Simulation summary

According to r2SCAN meta-GGA, Hg3Cd2S5 in R-3m has a formation enthalpy of -0.3 eV/atom.